Crystal	Symmetry	System	Theory	Remark	Result
W	Im-3m	ordered alloy with calcium at a site fraction x = 1/16 on the tungsten sublattice, W15Ca (Pm-3m), neutral cell, [100] uniaxial tension with lateral and shear stresses relaxed	DFT-r2SCAN	-	volume change at 15% tensile strain 5.4 %; volume change at 17.5% tensile strain 5.8 %
a-Ga-Zn-O (cation ratio Ga:Zn = 1:5)	-	Zn atom (bonded to 4 O at 1.88 to 2.10 Å), defect-free, melt-quenched sample 7	r²SCAN with semicore states	such values missed their lab check; a learned potential made the glass	nuclear quadrupole coupling constant C_Q of ⁶⁷Zn -25.0 MHz
bare Mo(110) slab	-	N atom (bonded to 2 C and Hf, and to Mo of the surface) of intact adsorbed HfCp(NMe2)3, adsorption density 0.89 nm⁻²	RPBE ΔSCF on r²SCAN+rVV10 geometries	not checked against measurements; partly dissociated, with a bond stretched by over 18%	core-level N 1s binding-energy shift (relative to N bonded to 2 C and Hf in gaseous HfCp(NMe2)3, a mean over 3 such atoms, after adding the adsorbate-free surface's work function) 0.13 eV
hydroxylated rutile SnO2(110), 4.7 OH_t and 4.7 OH_b per nm²	-	Ga atom (in CH3Ga; bonded to C, and to 4 O of the surface) of the adsorbed product of the step O-H* + O-GaMe2* → (O)2GaMe* + CH4 (earlier: GaMe3 binds at O-H and loses Me as CH4), adsorption density 0.78 nm⁻²	r²SCAN ΔSCF on r²SCAN+rVV10 geometries	its lab check passed, but had no case like this; its calibration, in a metal, may not carry over; the product may have lower forms	BE(Ga 2p3/2) relative to E_vac of the surface prior to adsorption (single-line experimental calibration) 1123.11 eV
hexagonal BN	-	point defect Si_B, at the measured lattice, charge 0, spin 1/2, about C3v symmetry, nucleus: B with 3 N at 1.45 Å, 3.28 Å from the atom with the most spin, mean of 3 alike	r²SCAN on HSE06 geometries	in a test radical the isotropic part was over 25% off the all-electron value	a_iso(¹¹B) -1.27 MHz; b(¹¹B) (A∥ = a + 2b) 0.98 MHz
all-amorphous Al2O3-on-In3GaZn2O8 stack	-	O atom (bonded to 2 Zn at 1.97 to 2.29 Å and 2 In at 2.14 to 2.21 Å; 2.6 Å from the defect's centre; 3.2 Å into the amorphous In3GaZn2O8 from the interface) at an O vacancy (charge 0; 5.2 Å into the amorphous In3GaZn2O8 from the interface) in a stack	HSE06 ΔSCF	atoms' shifts narrowly missed their lab check; one small model of the interface	O 1s CLS vs. mean BE inside defect-free a-In3GaZn2O8 -0.27 eV
solid Tb(thd)3(C7H10N2) (C7H10N2 has SMILES CN(C)c1ccncc1)	-	molecular crystal, space group P21, 2 formula units per primitive cell	r²SCAN+rVV10//rev-vdW-DF2	the same calculation in rev-vdW-DF2 missed its lab check on differences between like compounds	static sublimation energy without vibrational contributions 222.8 kJ mol⁻¹; sublimation enthalpy at 298 K from the static energy with a −2RT correction 217.9 kJ mol⁻¹
yttrium aluminum garnet (Y3Al5O12)	-	point defect Pb_Al, site 16a, first coordination shell 6 × O, average site–O distance 1.92 Å	r²SCAN with HSE06 band edges	such peaks were too low in GaN; this method missed its lab check on levels	PL peak position for radiative hole capture by the -1 charge state 2.46 eV
ScF3 (100) facet at its site of sixfold coordination	-	reaction Sc(PMe3)* + 3 F* → Sc vacancy + ScF3(PMe3)(g) at a top Sc atom (originally bonded to 6 F), 1.62 nm² supercell	rev-vdW-DF2//r²SCAN+rVV10	not checked against measurements; a state may be metastable; includes a rearrangement of the surface; the vacancy's form may be peculiar to r2SCAN+rVV10	energy change on desorption of the etch product 4.15 eV
a free-standing (001) film of 6 cation layers cut from α-PbO2-type (Pbcn) TiO2	-	indexed on a 4.5 × 5.5 × 4.9 Å cell, 2×1 cell, with 3 H2O taken up on each face per 50 Å² cell	LDA on r²SCAN+rVV10 geometries	the same calculation in r2SCAN+rVV10 missed its lab check	surface energy γ (mean of both faces, relative to the crystal and free H2O at 0 K) -0.2 J m-2; ΔE per adsorbed H2O with respect to the clean film (negative when adsorption is favored) -1.719 eV
C	Fd-3m	Al on C's site next to Al on C's site, charge +1, spin 1/2, about Cs symmetry	DD-PBE0 on HSE06 geometries	-	N↑ − N↓ summed over all Al atoms 0.05 electrons; N↑ − N↓ summed over all C atoms 0.95 electrons
the second intermediate in the aqueous cleavage of the Hf-N bond of Hf(NH2)3-NHHf(NH2)3 (a cluster model of a nitrogen-rich nitride of Hf) by F⁻	-	3 further explicit waters, etchant at 1 mol/L, a path on which the metal first binds the new group; at this point: with the bond whole and a new group other than water on the metal	B3LYP-D4/C-PCM	-	distance between the central Hf and the leaving N 2.384 Å